Calculated properties

At the HSEsol level, a (110)-oriented Pt4NiAu surface (P4/mmm) (7.8 Å film) shows an electronic density of states near the Fermi level (within about 0.2 eV) of 0.435 states/eV per atom, a spin polarization near EF of -8.38 % and a highest spin magnetic moment among all atomic sites of 1.413 μ_B.